Computed values

1. m-Ni4B3, r2SCAN cell and atomic positions, with c > a > b: HSE06 + Boltzmann transport with a constant mean free path (remark: the same calculation in r2SCAN missed its lab check; a component's sign depends on the scattering that is assumed) ordinary RH at 295 K (low-field limit, directional average, negative if electron-like) 1.18 ×10⁻¹⁰ m³/C
2. reaction Ta(N(CH3)2)4* → Ta(N(CH3)2)3* + N(CH3)2* on N-terminated ε-TaN(10-11): rev-vdW-DF2 (remark: this method missed its lab check) activation energy from the adsorbed reactant 0.03 eV
3. methylated amorphous SiO2 (a model of SiOCH), with 2.8 Si-CH3 and 1.4 OH per nm², reaction [C2H2O2]H* + RuO4 → [C2H2O2]ORuO2(OH)* at a full inhibitor layer of acetic acid (bound by AcOH + OH* → C2H3O2* + H2O; 0.7 per nm²), 1.45 nm² cell: r2SCAN+rVV10 (remark: one patch of a glass that a learned potential made; the slab may have a lower form) reacting H-O distance at the transition state 1.09 Å, reacting C-O distance at the transition state 2.32 Å, reacting C-H distance at the transition state 1.54 Å
4. the gas-phase dissociation CHFClI⁻ (in loosely held pieces) → CHFI⁻ + Cl: ωB97M-V//ωB97X-D3(BJ) (remark: not checked against measurements) D(0 K) 3.20 eV
5. amorphous-phase In2O3, In atom (bonded to 5 O; 3.00 Å from the defect) at interstitial H (charge -1; as a hydroxyl; nearest metals In at 2.9 Å, In at 2.9 Å, In at 2.9 Å, In at 3.0 Å and In at 3.0 Å): LAK on r2SCAN geometries (remark: such values missed their lab check, which had only other elements; a learned potential made the glass; it may ionize in a larger cell; metals trap two of the electrons, and in HSE06 such forms are almost never as stable as charge +1; includes a lasting rearrangement of the glass) C_Q(¹¹⁵In) 201 MHz
6. solid Mo(C5H4tBu)2(Se2), molecular solid, space group: P21/c, formula units per primitive cell: 4: r2SCAN-D4//rev-vdW-DF2 (remark: the same calculation in rev-vdW-DF2 missed its lab check on differences between like compounds) ΔE_sub (static, no vibrations) 131.6 kJ/mol, heat of sublimation at 298 K (approximated as static energy − 2RT) 126.7 kJ/mol, D4 dispersion contribution to the static sublimation energy 78.6 kJ/mol
7. Al(CH2CHCH2)(CH3)2 adsorbed on the Al/Ir-terminated IrAl(110) surface: rev-vdW-DF2 (remark: some starts fell apart, so it may be short-lived) ΔZPE of adsorption 0.05 eV, net adsorbate charge (Bader partitioning of the electron density) 0.25 e, work function shift on adsorption at 1 adsorbate per 1.02 nm² -0.65 eV, maximum harmonic vibrational wavenumber of the adsorbate 3061 cm-1
8. (2×1) Si(100) with one chlorine atom chemisorbed on each atom of the surface dimers, etch step (*Si)2(*SiCl)SiCl + H2O(g) → (*Si)2SiCl(OH) + *SiHCl (H2O breaking the Si-Si dimer bond), A_cell = 1.18 nm²: r2SCAN+rVV10 Si-O distance at the transition state (a bond that the reaction forms) 1.79 Å, Si-H distance at the transition state (a bond that the reaction forms) 1.89 Å, oxygen–hydrogen separation in the transition state for the bond that breaks 1.11 Å, scissile Si–Si bond length in the transition-state geometry 3.19 Å, lower limit of the transition-state imaginary vibrational frequency 657 cm-1
9. polar orthorhombic (Pca21) HfO2 with Al on 6.25% of the cation sites and compensating vacancies on 1.56% of the O sites, (001) film at 0% biaxial strain, one quasi-random Hf30Al2O63 cell, lowest unconstrained path found for polarization reversal in 32 formula units: HSE06 on r2SCAN+rVV10 geometries computed bandgap (at the transition state) 5.24 eV
10. amorphous indium gallium zinc oxide with an atomic ratio of In:Ga:Zn = 2:1:3, O atom (neighbours Ga at 1.84 Å (which has 3 O), Zn at 2.00 Å (4 O), In at 2.40 Å (5 O), In at 2.46 Å (6 O); 2.54 Å from the defect) at an O vacancy (charge +1; the missing O was bonded to 1 Ga and 3 Zn; nearest metals Ga at 1.8 Å, Zn at 1.9 Å, Zn at 2.4 Å, Zn at 2.4 Å and Zn at 3.3 Å): LAK on r2SCAN geometries (remark: a learned potential made the glass; it may ionize in a larger cell; this form is never the stable one in HSE06) local s spin magnetization inside the PAW sphere 0.004 electrons, p-orbital spin population in the atom's PAW sphere 0.055 electrons
11. gaseous PtMe3, name: trimethylplatinum: binary-encounter-Bethe (BEB) theory on Hartree-Fock orbitals with an ωB97M-V threshold (remark: not checked against measurements; Hartree-Fock's electronic state may differ from DFT's) total electron-impact ionization cross section at 8 eV 0.0488 Å², total electron-impact ionization cross section at 10 eV 0.278 Å², total electron-impact ionization cross section at 12 eV 0.754 Å², total electron-impact ionization cross section at 15 eV 2.15 Å², total electron-impact ionization cross section at 20 eV 5.62 Å², total electron-impact ionization cross section at 30 eV 10.4 Å²
12. the gas-phase reaction [ZnMeI]2 → 2 ZnMeI: a collision-limit estimate on ωB97M(2)//PBE0-D3(BJ) (remark: not checked against measurements) common logarithm of an upper bound on the high-pressure-limit rate constant in s⁻¹ at 200 °C 10.2, common logarithm of an upper bound on the high-pressure-limit rate constant in s⁻¹ at 300 °C 11.2, common logarithm of an upper bound on the high-pressure-limit rate constant in s⁻¹ at 400 °C 12.0
13. Si-N bond-breaking reaction in wet etching of silicon nitride (modeled as a Si(NHSiH3)2(OH)-NHSiH3 cluster) by aqueous HF2⁻ with NH4⁺, extra explicit H2O: 3, etchant: 1 mol/L, preassociated, mechanism: associative: ωB97M-V/SMD//B3LYP-D4 (remark: this method missed its lab check) ΔG(separated reactants → reactant complex) at 25 °C 38.1 kJ/mol, ΔG_TS1 relative to the sum of the isolated reactants (Si–F bond making, T = 25 °C) 57.2 kJ/mol, Gibbs free energy of the intermediate (adduct) relative to the separated reactants at 25 °C -0.4 kJ/mol, Gibbs free energy of TS2 (Si–N bond cleavage) relative to the separated reactants at 25 °C 7.9 kJ/mol, Gibbs free energy of the product complex relative to the separated reactants at 25 °C -33.8 kJ/mol
14. bare TiN(100), MoCl5 adsorbed on a full inhibitor layer of bis(dimethylamino)dimethylsilane (bound by SiMe2(NMe2)2 → SiC4H12N* + C2H6N*; 1.1 per nm²), 1.78 nm² cell, gas at 10 Pa: transition-state theory on r2SCAN+rVV10 (remark: not checked against measurements; with estimated vibrations) log10(θ) at adsorption-desorption equilibrium for the intact molecule, 400 °C, reactions ignored 0.0
15. F + Mg system (two neutral atoms in free space), head-on approach along the lowest potential curve found, at the stated c.m. energy: scalar-relativistic PBE0 (remark: not checked against measurements) distance of closest approach r0 at E = 1 eV 1.291 Å, distance of closest approach r0 at E = 3 eV 1.243 Å, distance of closest approach r0 at E = 10 eV 1.135 Å, distance of closest approach r0 at E = 30 eV 0.977 Å, distance of closest approach r0 at E = 100 eV 0.715 Å, distance of closest approach r0 at E = 300 eV 0.4913 Å
16. SiHCl on Si-terminated HfSi(210) (b < c < a setting): r2SCAN+rVV10//rev-vdW-DF2 (remark: the same calculation in rev-vdW-DF2 missed its lab check) energy of formation from SiH4(g), HCl(g) and H2(g) -1.81 eV
17. MnH + H⁻ channel of DEA to gaseous MnH2: CCSD(T)//ωB97X-D3(BJ) (remark: not checked against measurements; a ground state's spin is unsure) thermochemical threshold at 0 K 2.27 eV
18. bare Ru(0001) versus methylated amorphous SiO2 (a model of SiOCH), with 2.8 Si-CH3 and 1.4 OH per nm², initial uptake of (1,3-cyclohexadiene)(p-cymene)ruthenium after the inhibitor acetylacetone (enol) (100 Pa; a full layer wherever it stays), precursor at 10 Pa: transition-state theory on rev-vdW-DF2//r2SCAN+rVV10 (no better than guessing on published processes) (remark: this method missed its lab check on sticking probabilities; first steps on ideal surfaces, not a film's selectivity; one patch of a glass that a learned potential made; the limits are for a further step that takes 1 s or no time; the slab may have a lower form; this approach missed its lab check on selectivity; uptake on Ru(0001) is rough; uptake on SiOCH may be too low) lower limit of log10 of the uptake-rate ratio Ru(0001)/SiOCH at 150 °C -8.6, lower limit of log10 of the uptake-rate ratio Ru(0001)/SiOCH at 250 °C -6.9, lower limit of log10 of the uptake-rate ratio Ru(0001)/SiOCH at 350 °C -5.7, upper bound of log_10(r_Ru(0001)/r_SiOCH), r = uptake rate, at 150 °C -2.3, upper bound of log_10(r_Ru(0001)/r_SiOCH), r = uptake rate, at 250 °C 0.7, upper bound of log_10(r_Ru(0001)/r_SiOCH), r = uptake rate, at 350 °C 2.8
19. the reaction CH3N* → CH3* + N* on Al-terminated γ-TiAl(110): harmonic transition-state theory on optB88-vdW//rev-vdW-DF2 (remark: the same calculation in rev-vdW-DF2 missed its lab check on barriers) log10 k_fwd (s⁻¹) at 200 °C 2.5, log10 k_fwd (s⁻¹) at 300 °C 4.3, log10 k_fwd (s⁻¹) at 400 °C 5.7
20. reaction Ir(EtCp)* → Ir(cyclo[C(CHCH3)CHCHCHCH])* + H* on Si-terminated IrSi(011) (axes b < a < c): rev-vdW-DF2 (remark: the barrier may be too low, as DFT didn't follow the whole path) C-H bond length in the transition state (breaking bond) 1.66 Å, magnitude of the TS imaginary frequency with the slab atoms held fixed 495 cm-1, total net Bader charge of the adsorbed species in the TS geometry -0.71 e, ZPE correction to Ea,fwd -0.17 eV
21. near-interface arsenic dangling bond (backed by two gallium atoms and one aluminum atom) in a stack of Al2O3 on arsenic-terminated GaAs(001), 1.0 Å into the GaAs from interface 2, the lower As-terminated (001) face of GaAs against Al2O3, total charge +1, reaction: As-H + H on an anion → bare As + H2: HISS (remark: one path at one site in one model; the bonds that change differ from those named; an end point may not be fully relaxed; more than one step, with one saddle converged; not checked against measurements) activation energy of the reverse reaction 2.26 eV
22. Hf2CuGe4 [Cmcm, #63], r²SCAN meta-GGA geometry, axes labelled b, a, c from longest to shortest: DFT (r2SCAN) (ρ₀λ)_a, constant mean free path 16.7 ×10⁻¹⁶ Ω m², b-axis ρ₀λ figure of merit in the constant-mean-free-path approximation 46.7 ×10⁻¹⁶ Ω m², ρλ along the c axis at constant λ 19.1 ×10⁻¹⁶ Ω m², constant-mean-free-path ρλ (harmonic mean over the three principal axes) 22.4 ×10⁻¹⁶ Ω m²
23. ferroelectric LiNbO3 [R3c, #161], Li-site W (W_Li), each chemical potential set to the energy per atom of the pure element: hybrid DFT (HSE06) (remark: an unsure finite-size correction; a hybrid suits this metal reservoir poorly; not checked against measurements) defect formation enthalpy with the Fermi energy at midgap -1.50 eV, q minimizing the formation energy E_f(q) at EF = Eg/2 above the VBM 5 e, formation energy E_f of the defect with charge +5 for a Fermi level at the top of the valence band -14.58 eV
24. S adatom on free-standing monolayer GeS (puckered): r2SCAN+rVV10 stable defect charge q (EF = midgap) 0.00 e
25. Cu3Al [Pmmn, #59], O at an interstitial site (O_i), with b the longer of the a and b axes: PBEsol + defect scattering theory (remark: not checked against measurements) orientationally averaged specific residual resistivity (dilute limit) 11.1 μΩ cm per at.%
26. InGaZnO4 [P2/m], vacancy of Zn next to a vacancy of Zn, with its cations ordered, in its lowest form at each charge: DD-r2SCAN (remark: the pair may not be bound; the supercell may bias an open shell's anisotropy; not checked against measurements) lowest eigenvalue of the elastic dipole tensor in charge state -3, with the Fermi level at the VBM (positive for lattice expansion) -9.0 eV, elastic dipole P_mid (intermediate eigenvalue, positive for outward expansion of the crystal), charge -3, EF = VBM 3.2 eV, largest elastic dipole eigenvalue at charge -3, Fermi energy at the valence-band maximum (positive if the lattice expands) 7.0 eV
27. vitreous HfSiO4, reaction Hf-O + H2 → Hf-H + H-O of one molecule with one Hf-O bond, at the barrier top, for one 2.1 Å bond chosen for a low TS, joining the attacked Hf (5 O neighbours) and the leaving O (3 Hf neighbours, at 97° and 108° to the bond): r2SCAN+rVV10 (remark: a learned potential made the glass; the attacked bond doesn't fully break) Bader effective charge of the Hf being attacked 2.55 e, partial charge (Bader) on the leaving O -1.31 e, net atomic charge of the molecule's attacking H from Bader analysis -0.51 e, partial charge (Bader) on the transferred H 0.56 e
28. gaseous HBr, name: hydrogen bromide: ωB97M-V//ωB97X-D3(BJ) Br 4p contribution to the hole orbital after ionisation without geometry relaxation 100 %, r.m.s. radius of the orbital that loses an electron on vertical ionisation 1.2 Å
29. reaction Ru(C6H6)(chd)(g) + 3 [Al(N(CH3)2)3]2(g) → RuAl6(s) + chd(g) + C6H6(g) + 17/2 HN(CH3)2(g) + 19/2 CH3NCH2(g) + 1/2 H2(g), chd: 1,3-cyclohexadiene: ωB97M-V with measured sublimation enthalpies and rev-vdW-DF2's formation energy of the solid (remark: this method missed its lab check) reaction enthalpy at 298 K 19.34 eV
30. wurtzite Ga0.75Sc0.25N alloyed with Lu at 16.7% of the cation sites, single-domain, fully relaxed Ga28Sc12Lu8N48 supercell, one special quasi-random structure: hybrid DFT (HSE06) (remark: not checked against measurements) piezoelectric stress coefficient e33 2.18 C/m2, piezoelectric stress coefficient e31 -0.57 C/m2, piezoelectric stress coefficient e15 -0.22 C/m2, thin-film piezoelectric stress constant e31,f (clamped) -1.97 C/m2
31. CH3N(CH)NH2* → CH3NCH* + NH2* on Ni(111): harmonic transition-state theory on optB88-vdW//rev-vdW-DF2 (remark: the same calculation in rev-vdW-DF2 missed its lab check on barriers) log10 k_fwd (s⁻¹) at 200 °C 10.1, log10 k_fwd (s⁻¹) at 300 °C 10.6, log10 k_fwd (s⁻¹) at 400 °C 10.9, lg(k_rev/s⁻¹) at 300 °C, site-normalised, unit coverages -2.5
32. wurtzite GaN [P63mc, #186], Al–N complex (Al_Ga–N_i), charge 0, spin 1/2, about C1 symmetry, nucleus: Ga with 4 N at 1.91 to 1.95 Å, 2.49 Å from the atom with the most spin: r2SCAN on HSE06 geometries (remark: the isotropic part lacks core polarization; in a test radical the isotropic part was over 25% off the all-electron value) ⁶⁹Ga isotropic hyperfine coupling 186 MHz, axial hyperfine coupling constant b of ⁶⁹Ga (with A∥ = a + 2b) 19.9 MHz